Formula; Symmetry; Case; Theory; Remark; Result
MnRuFeAl; F-43m; -; MACE-MPA-0 (machine-learned potential); not the ground state; V/N 12.9 Å^3/atom
Ta₃NbFe₄Co₄Ga₄; No. 215; ε_biax = +1.5% in the (111) plane; PBEsol; -; net magnetic moment μ 0.25 μB/atom
ordered BaI₁.₅Br₀.₅; No. 164; -; SevenNet-0 (machine-learned potential); doubtful: the cell is unstable against strain in DFT; "elastic tensor component C11 19.64 GPa; elastic tensor component C12 44.55 GPa; elastic tensor component C13 9.02 GPa; elastic tensor component C33 10.94 GPa; elastic tensor component C44 6.63 GPa"
Gd2BiO2; I4/mmm; +3% shear strain between [001] and [100]; PBEsol; -; "DOS near E_F (about ±0.2 eV) 0.140 states/eV per atom; spin polarization ratio near the Fermi energy -10.71 %; maximum spin magnetic moment on a single atom 6.829 μ_B; strain energy 1.470 meV/atom; shearing stress 0.777 GPa"